ωB97M-V/C-PCM//B3LYP-D4 run on the aqueous cleavage of the P-O bond of PO(OH)2-OPO(OH)2 (a cluster model of phosphosilicate glass) by acid hydrolysis with H3O⁺, 3 further explicit waters, etchant at 1 mol/L, associative path (remark: this method missed its lab check; probably too high, as the hydronium must stay beside the bond) finished: Gibbs energy change ΔG for forming the prereaction complex from the separated reactants at 25 °C = 9.9 kJ/mol, ΔG of the adduct intermediate with respect to the separate reactants at 25 °C = 72.8 kJ/mol, ΔG(TS2, P–O cleavage + 3 H transfers) vs. separated reactants at 25 °C = 78.5 kJ/mol, ΔG of the product complex vs. separated reactants (25 °C) = -16.3 kJ/mol